DFT results

| Compound | Space group | Functional | Remark | Hole mass (harmonic mean over directions) [m_e] |
|---|---|---|---|---|
| LiScSTe | P3m1 | mBEEF | doubtful: the cell isn't fully relaxed | 0.361 |